Simulation summary

monoclinic Nb2S6Ta (C2/m) by r2SCAN+rVV10 => average volume per atom 20.0 Å^3/atom
hexagonal Pd2RhSc3Sn3 (P-62m) by r2SCAN meta-GGA => average volume per atom 19.1 Å^3/atom
trigonal Mn2NaSe3 (P-3m1) by r2SCAN meta-GGA => average volume per atom 20.9 Å^3/atom
Ce2N2Te (I4/mmm) by r2SCAN meta-GGA => average volume per atom 20.4 Å^3/atom